Simulation summary

| Formula | Symmetry | System | Method | Remark | Result |
|---|---|---|---|---|---|
| ZnBeTe2 | P-4m2, No. 115 | - | r2SCAN+rVV10 | without LO-TO splitting | highest zone-center phonon frequency 469 cm⁻¹ |
| In2GeS4 | Pnma, No. 62 | - | r²SCAN | - | volume 22.7 Å³ per atom |
| CaIr2P2 | P3221 | - | r²SCAN | - | strongest infrared line 348 cm-1; strongest infrared line's intensity 1319 km/mol; total infrared intensity 4762 km/mol; highest polar longitudinal frequency 529 cm-1 |
| CaF2-type platinum dialuminide | - | - | PBEsol + SOC | - | resistivity rise at 300 K 0.38 % per K; resistivity at 77 K 1.1 μΩ cm; resistivity of 8nm wire along best of three axes at 300 K 18 μΩ cm; current weighted mean free path at 300 K 12 nm; Drude lifetime at 300 K 11 fs; electronic thermal conductivity by Wiedemann Franz at 300 K 96 W/(m K) |
| BaMoSbO6 | P312, No. 149 | T/K = 600 | r2SCAN+U | - | median free path (heat carriers) 6.4 nm; median speed (heat carriers) 2.5 km/s; median lifetime (heat carriers) 2.9 ps |
| gadolinium pyrogermanate (Gd2Ge2O7) | P41212, No. 92 | - | r²SCAN | - | highest phonon frequency 881 cm-1; highest longitudinal phonon frequency at gamma 880 cm-1; mean phonon frequency 363 cm-1; Debye temperature of the mean phonon frequency 697 K; widest phonon gap 126 cm-1; zero point energy 67.5 meV/atom |
| ZnMn3O7 | R-3, No. 148 | T/K = 300 | r2SCAN+U | - | frequency below which heat is carried in 100 nm grains (50%) 87 cm-1; frequency below which heat is carried in 100 nm grains (90%) 257 cm-1 |
| InTeBr | P21/c, No. 14 | - | r2SCAN + SOC | - | undoped carriers of each sign (900 K) 6.8e+14 per cm³ |
| Ag(C2H6N2S)(CN) | P-1, No. 2 | - | r2SCAN and r2SCAN+rVV10 | - | electronic permittivity 3.19; ionic permittivity 1.53; refractive index 1.79; birefringence 0.278; reflectance below the gap 0.080; electronic polarisability 15.7 Å³ per formula unit |
| C14H18O12S2Zn | P-1, No. 2 | - | r2SCAN and r2SCAN+rVV10 | - | static dielectric constant 4.4 |
| BaCuF5 | Immm, No. 71 | - | r²SCAN | - | electronic permittivity 3.07; ionic permittivity 7.27; refractive index 1.75; birefringence 0.328; reflectance below the gap 0.075; electronic polarisability 9.36 Å³ per formula unit |
| TaSeO5 | P1, No. 1 | hole carriers | r2SCAN + SOC | The holes are so heavy that they may hop rather than move in bands, which the calculation assumes | highest power factor over relaxation time (300 K) 7.5 ×10¹⁰ W/(m K² s); highest power factor over relaxation time (600 K) 7.3 ×10¹⁰ W/(m K² s); highest power factor over relaxation time (900 K) 6.6 ×10¹⁰ W/(m K² s) |
| CdC7H2O6·3H2O | P1, No. 1 | - | r²SCAN | signs depend on the cell's orientation | second-harmonic coefficient (d33) 3.14 pm/V; second-harmonic coefficient (d22) -1.13 pm/V; second-harmonic coefficient (d13) 0.79 pm/V; second-harmonic coefficient (d23) -0.43 pm/V; second-harmonic coefficient (d11) 0.36 pm/V; second-harmonic coefficient (d32) -0.28 pm/V |
| MnRhTeO6 | P-31c, No. 163 | T/K = 300 | r2SCAN+U | metallic, and in good metals electrons carry most of the heat; the lattice part leaves out scattering by electrons, so may be too high | lattice thermal conductivity (a) 13 W/(m K); lattice thermal conductivity (b) 13 W/(m K); lattice thermal conductivity (c) 5.3 W/(m K) |
| Ba3Te2S | P-3m1, No. 164 | negative charge carriers (e⁻) | r2SCAN + SOC | - | Seebeck coefficient at 300 K (doping 1e+18 per cm³) -496 μV/K; Seebeck coefficient at 300 K (doping 1e+19 per cm³) -300 μV/K; Seebeck coefficient at 300 K (doping 1e+20 per cm³) -124 μV/K; Seebeck coefficient at 300 K (doping 1e+21 per cm³) -30 μV/K |
| ZnNi2WO6 | R3, No. 146 | - | r2SCAN+U and HSE06 | - | static dielectric constant 18.9 |
| BiCdS2Br | C2/m, No. 12 | - | r²SCAN | - | static dielectric constant 31.5 |
| Ag2Ga2Te3Se | C2, No. 5 | - | r2SCAN and r2SCAN+rVV10 | - | highest polar longitudinal frequency 242 cm-1 |
| Cd3TeS2 | Fdd2, No. 43 | - | r2SCAN+rVV10 | without LO-TO splitting | highest zone-center phonon frequency 291 cm⁻¹ |
| Mg2HgTe3 | Cc | - | r2SCAN + SOC | - | undoped Seebeck coefficient (best conducting, 900 K) -513 μV/K; undoped Seebeck coefficient (second, 900 K) -406 μV/K; undoped Seebeck coefficient (third, 900 K) -478 μV/K |
| stibnite antimony trisulfide | - | T/K = 300 | r2SCAN+rVV10 | - | frequency below which heat is carried (50%) 32 cm-1; frequency below which heat is carried (90%) 111 cm-1 |
| SrAu2SnS4 | I222, No. 23 | negative charge carriers (e⁻) | r2SCAN + SOC | - | highest power factor over relaxation time (300 K) 2.7 ×10¹⁰ W/(m K² s); highest power factor over relaxation time (600 K) 6.6 ×10¹⁰ W/(m K² s); highest power factor over relaxation time (900 K) 11 ×10¹⁰ W/(m K² s) |
| rock-salt manganese selenide | - | - | r²SCAN | - | rms displacement along one axis at 298 K (Mn) 0.115 Å; rms displacement along one axis at 298 K (Se) 0.093 Å |
| SmCrS3 | Pnma, No. 62 | T/K = 300 | r²SCAN | - | lattice thermal conductivity within one 100 nm grain (a) 1.8 W/(m K); lattice thermal conductivity within one 100 nm grain (b) 5.2 W/(m K); lattice thermal conductivity within one 100 nm grain (c) 2.1 W/(m K) |
| Bi2CrO6 | Aea2, No. 41 | - | r²SCAN | - | elastic constant (C11) 55.0 GPa; elastic constant (C12) 15.3 GPa; elastic constant (C13) -22.2 GPa; elastic constant (C22) 123 GPa; elastic constant (C23) 23.2 GPa; elastic constant (C33) 88.8 GPa |
| Ti5Si4 | Pnma, No. 62 | Si 2p core level, reference: silicon, in space group 227 | r²SCAN | - | binding energy from the Fermi level 98.13 eV; binding energy shift -0.66 eV; initial state part of the shift -0.36 eV; screening part of the shift -0.30 eV |
| ordered Ba0.5Sr0.5Te | R-3m, No. 166 | - | r2SCAN+rVV10 | - | mean phonon frequency (Ba) 84 cm-1; mean phonon frequency (Sr) 103 cm-1; mean phonon frequency (Te) 86 cm-1 |
| CeMn(AsO4)2 | I-4m2, No. 119 | - | r2SCAN+U | - | rms displacement at 298 K (O, c) 0.096 Å; rms displacement at 298 K (O, perpendicular to c) 0.112 Å |
| ordered NiGe0.75Si0.25 | P21/m, No. 11 | - | r²SCAN | - | rms displacement along one axis at 0 K (Ni) 0.041 Å; rms displacement along one axis at 0 K (Ge) 0.039 Å; rms displacement along one axis at 0 K (Si) 0.048 Å |
| Ca2LaAgSe4 | P2/m | - | r2SCAN + SOC | The undoped crystal's own electrons and holes change the coefficient by 10 μV/K or more up to 10¹⁸ per cm³ at 900 K, and the second set's often at heavier doping and lower temperature too. Those values hang on the gap, and on giving electrons and holes the same relaxation time. r2SCAN usually makes a gap too narrow. HSE06 gives these bands a gap of 1.75 eV | undoped Seebeck coefficient with scattering by density of states (900 K) -724 μV/K |
| MnGe2O6 | P42/mnm, No. 136 | T/K = 600 | r2SCAN+U | - | median free path (heat carriers) 31 nm; median speed (heat carriers) 4.6 km/s; median lifetime (heat carriers) 5.7 ps |
| magnesium oxide (MgO) | R-3m, No. 166 | T/K = 300 | r²SCAN | - | frequency below which heat is carried in 100 nm grains (50%) 250 cm-1; frequency below which heat is carried in 100 nm grains (90%) 402 cm-1 |